Calculated properties

r2SCAN meta-GGA gives CaO12S3Sn (#161) a theoretical density of 2.86 g/cm³.
r2SCAN meta-GGA predicts that monoclinic Mg4Zn7 has an Im ε_inter at ħω = 3 eV of 11 and an Im ε_inter at ħω = 5 eV of 1.9.